Computed values

compound  space group  system  theory  remark  result
tetragonal Co2TiZrP2  No. 115  -  LDA  -  formation energy from the elements -1.09 eV/atom
monoclinic Al4Ni3  No. 12  uniaxially strained by +1% along [001]  PBE  -  lattice parameter a 11.30 Å; unit-cell edge length b 3.877 Å; c-axis lattice parameter 4.848 Å; D_calc 4.660 g/cm³; mean distance to the closest neighbouring atom 2.418 Å; shortest Ni–neighbor distance in the first coordination shell 2.397 Å
NbSe2  -  2D slab, uniaxial strain εxx = -1%, x ∥ shortest lattice vector  WC  -  near-Fermi-level density of states (DOS, window half-width ≈ 0.2 eV) 0.905 states/eV per atom; total energy per atom referenced to zero strain 0.869 meV/atom; 2D uniaxial stress σ (positive in tension) -0.841 N/m
cubic In4N3P  No. 215  -  PBEsol  -  average volume per atom 17.7 Å3/atom
GeSe  -  2D slab  PBE  doubtful  electron effective mass 0.20 m_0
C  -  2D slab, uniaxially strained in-plane by +2%, normal to a shortest lattice vector  PET-OMAD-S (machine-learned potential)  -  total energy per atom referenced to zero strain 10.63 meV/atom; 2D uniaxial stress σ (positive in tension) 6.439 N/m
cubic NiRbCsF6  No. 216  -  PBEsol  -  lattice parameter a 8.662 Å; D_calc 3.997 g/cm³; mean distance to the closest neighbouring atom 2.078 Å
trigonal AlBP2  No. 156  -  PBE+D3(BJ)  -  formation energy from the elements -0.01 eV/atom
tetragonal WNbO5  No. 107  -  PBEsol  -  near-Fermi-level density of states (DOS, window half-width ≈ 0.2 eV) 0.274 states/eV per atom
tetragonal NbHf3O8  No. 115  (001)-plane biaxial strain: +1%  r2SCAN  doubtful: it includes the strain energy of another functional's geometry  total energy per atom referenced to zero strain 9.992 meV/atom
HfSSe  -  2D slab  PBE  -  valence band maximum below the vacuum level 5.74 eV
orthorhombic BiCuTeSe  No. 26  (100)-plane biaxial strain: +1%  revPBE  -  average volume per atom 31.5 Å3/atom
orthorhombic Cr2LaLiO6  No. 26  -  PBE+U  -  maximum local spin moment 2.230 μB
monoclinic Al2CuB6  No. 12  -  PBEsol  -  near-Fermi-level density of states (DOS, window half-width ≈ 0.2 eV) 0.184 states/eV per atom
CdI2-type MgI2  P-3m1  +1.2% biaxial strain in the (0001) plane  HSE06@PBE  -  theoretical Eg (direct) 4.559 eV
MgZnSe2  P3m1  -1.6% biaxial strain in the (0001) plane  PBEsol+D3(BJ)  without LO-TO splitting  maximum zone-center phonon frequency (no LO-TO splitting) 319 cm-1